Within PBE, the (001) surface of β-FeB [Pnma] (4.0 Å film) (remark: doubtful: it includes the strain energy of another functional's geometry) is found to have a surface energy of 2.68 J/m2.
Within rev-vdW-DF2, a magnesium germanium diphosphide(1 1 0) slab [I-42d, no. 122] (6.1 Å thick) (remark: doubtful: it includes the strain energy of another functional's geometry) is found to have a surface energy of 0.89 J/m2.
Within PET-MAD-S 1.6 (machine-learned potential), a Zr2SiGe(1 0 0) slab [Pmn21, no. 31] (5.7 Å thick) is found to have a surface energy of 1.77 J/m2.
a palladium ditelluride(0 0 1) slab [Pa-3, no. 205] (10.2 Å thick) was studied in MACE-MPA-0 (machine-learned potential), where its surface energy equals 0.19 J/m2.
a PdNiAgIn2(11-20) slab [P3m1, no. 156] (4.4 Å thick) was studied in PBEsol, where its surface energy equals 1.10 J/m2.
a CuPt-ordered InGaSb2(11-20) slab (4.5 Å thick) was studied in PBE+D3(BJ) (remark: doubtful: it includes the strain energy of another functional's geometry), where its surface energy equals 0.47 J/m2.
a PbZnS2(0 1 0) slab [Cm, no. 8] (7.6 Å thick) was studied in RPBE (remark: doubtful: it includes the strain energy of another functional's geometry), where its surface energy equals -0.20 J/m2.
a CoCuAl2(1 0 0) slab [Pmn21, no. 31] (8.2 Å thick) was studied in PBE (remark: doubtful: it includes the strain energy of another functional's geometry), where its surface energy equals 1.20 J/m2.
a NbW2(0 1 0) slab [Fmmm, no. 69] (6.8 Å thick) was studied in MACE-MPA-0 (machine-learned potential), where its surface energy equals 2.92 J/m2.
a Mg3Sc(1 1 1) slab [Pm-3m, no. 221] (10.3 Å thick) was studied in WC (remark: doubtful: it includes the strain energy of another functional's geometry), where its surface energy equals 0.92 J/m2.
Within PBE, a gold monoselenide(0 1 0) slab [C2/m, no. 12] (3.7 Å thick) (remark: doubtful: it includes the strain energy of another functional's geometry) is found to have a surface energy of 0.53 J/m2.
The (010) surface of CaSb2 [P21/m] (6.4 Å film) was studied in PET-OMat-S (machine-learned potential), where its surface energy equals 0.61 J/m2.
a WMoSi4(0 1 0) slab [P21/m, no. 11] (4.5 Å thick) was studied in PBEsol, where its surface energy equals 2.44 J/m2.
Within r²SCAN, a rutile tungsten(IV) oxide(1 0 0) slab (5.0 Å thick) is found to have a surface energy of 2.04 J/m2.
a Fe4Co(1 0 0) slab [C2/m, no. 12] (3.5 Å thick) was studied in PBEsol (remark: doubtful), where its surface energy equals 3.53 J/m2.
The (110) surface of Heusler MnNi2Ge [Fm-3m] (6.1 Å film) was studied in PBEsol, where its surface energy equals 1.61 J/m2.